DFT results

[rSCAN] trigonal NbLiO3 (remark: doubtful: it includes the strain energy of another functional's geometry): relative total energy (R-3c phase taken as zero) = -32.62 meV/atom
[WC] rhombohedral In2O3 (R-3, no. 148) (remark: doubtful: it includes the strain energy of another functional's geometry): relative total energy (R-3c phase taken as zero) = 64.80 meV/atom